r2SCAN+rVV10 run on In(101) [I4/mmm]/MgPd(111) [Pm-3m] junction finished: work of separation = 2.51 J/m², shortest distance across = 2.76 Å, contact potential = -0.453 eV
r2SCAN+rVV10 run on Au(111) [Fm-3m]/PbI2(0001) [P63mc] [4H polytype] junction (remark: this method failed a lab check: work of separation) finished: work of separation = 0.426 J/m²
r2SCAN+rVV10 run on P63/mmc Zr3Al3C5(0001) on I-42d MgSiAs2(100) (remark: this method failed a lab check: work of separation) finished: work of separation = 1.89 J/m²
r2SCAN+rVV10 run on Fm-3m AgBr(110) on I-42d CuGaS2(101) finished: work of separation = 0.682 J/m², shortest distance across = 2.43 Å, interface dipole = 0.349 eV
r2SCAN+rVV10 run on I-42m Zr3GeO8(001) on Pca21 ZrO2(100) finished: work of separation = 3.30 J/m², shortest distance across = 2.12 Å, interface dipole = -0.207 eV
r2SCAN+rVV10 run on ZnTe(110) [F-43m]/RbHoSe2(10-14) [R-3m] junction finished: work of separation = 0.393 J/m², shortest distance across = 2.50 Å, interface dipole = 1.05 eV
r2SCAN+rVV10 run on Cd(0001) on ZrN(001) (rock salt structure) finished: work of separation = 1.31 J/m², work of adhesion (at most twice the metal's surface energy) = 0.919 J/m², contact angle = 0 degrees, spacing = 3.01 Å
r2SCAN+rVV10 run on Ta2Se(001) [P4/nmm]/LaOBr(001) [P4/nmm] junction (remark: this method failed a lab check: work of separation) finished: work of separation = 0.271 J/m²
r2SCAN+rVV10 run on Na(110) [Im-3m]/Ir3Si(101) [I4/mcm] junction finished: work of separation = 1.69 J/m², shortest distance across = 2.79 Å, contact potential = -2.24 eV
r2SCAN+rVV10 run on GaN(10-10) [P63mc]/ZnO(10-10) [P63mc] junction finished: work of separation = 3.27 J/m², shortest distance across = 1.92 Å, interface dipole = 0.168 eV
r2SCAN+rVV10 run on LaSn3(100) [Pm-3m]/NbRu(101) [P4/mmm] junction finished: work of separation = 2.73 J/m², shortest distance across = 2.84 Å, contact potential = -0.985 eV
r2SCAN+rVV10 run on LaNbO4(110) [C2/c]/BAs(110) [F-43m] junction finished: work of separation = 0.442 J/m², shortest distance across = 2.87 Å, interface dipole = -0.527 eV
r2SCAN+rVV10 run on MoSe2(0001) [P63/mmc]/BaMg2Bi2(0001) [P-3m1] junction, coincidence cell 2 finished: work of separation = 0.409 J/m², shortest distance across = 2.91 Å, interface dipole = 0.202 eV
r2SCAN+rVV10 run on LiOH(001) [P4/nmm]/LiZnN(100) [F-43m] junction finished: work of separation = 1.66 J/m², shortest distance across = 1.02 Å, interface dipole = -2.29 eV
r2SCAN+rVV10 run on Ni3S2(10-11) [R32]/W(110) [Im-3m] junction finished: work of separation = 3.30 J/m², shortest distance across = 2.34 Å, contact potential = -0.244 eV
r2SCAN+rVV10 run on SnS2(0001) [P-3m1]/ZrO2(101) [P42/nmc] junction finished: work of separation = 0.471 J/m², shortest distance across = 3.03 Å, interface dipole = -0.579 eV
r2SCAN+rVV10 run on YI3(0001) [R-3]/MoTe2(0001) [P63/mmc] junction finished: work of separation = 0.218 J/m², shortest distance across = 3.92 Å, interface dipole = -0.0604 eV
r2SCAN+rVV10 run on TaMoN(001) [P4/nmm]/W(100) [Im-3m] junction finished: work of separation = 5.29 J/m², shortest distance across = 2.04 Å, contact potential = -1.35 eV
r2SCAN+rVV10 run on PdHg(110) [P4/mmm]/Te2O5(001) [P21] junction (remark: this method failed a lab check: work of separation) finished: work of separation = 0.508 J/m²
r2SCAN+rVV10 run on K(100) [Im-3m]/TiSi(110) [Pnma] junction finished: work of separation = 0.874 J/m², shortest distance across = 3.19 Å, contact potential = -1.88 eV
r2SCAN+rVV10 run on SrPd5(10-10) [P6/mmm]/KTbS2(10-14) [R-3m] junction (remark: this method failed a lab check: work of separation) finished: work of separation = 1.27 J/m²
r2SCAN+rVV10 run on P-6m2 MoP(0001) on P63/mmc MoS2(0001) (remark: this method failed a lab check: work of separation) finished: work of separation = 2.53 J/m²
r2SCAN+rVV10 run on SrSn2As2(0001) [R-3m]/NbGa3(101) [I4/mmm] junction, coincidence cell 3 finished: work of separation = 1.42 J/m², shortest distance across = 2.70 Å, contact potential = -0.664 eV
r2SCAN+rVV10 run on Al(111) [Fm-3m]/BeS(100) [F-43m] junction, coincidence cell 2 (remark: this method failed a lab check: work of separation) finished: work of separation = 0.803 J/m²